Computed values

crystal; symmetry; case; theory; result
tetragonal Sr2Pt4Zn3Ga; P-4m2; Pt_Zn^0 defect (5-fold site), 30-atom cell, chemical potentials of the pure elements; PBEsol; energy of formation 0.65 eV
cubic HfNb3Rh12; Im-3m; -; PET-OMAD-S (machine-learned potential); "polycrystalline shear modulus in the Voigt-Reuss-Hill approximation 136.9 GPa; Young's modulus E in the Hill approximation 345.2 GPa; highest Γ-point phonon frequency of the simulation cell 220.9 cm^-1; mixing energy relative to NbRh3 and HfRh3 in the Pm-3m structure -8.319 meV/atom; Hill-averaged Poisson ratio 0.261; longitudinal acoustic velocity (polycrystalline average) 5.872 km s⁻¹"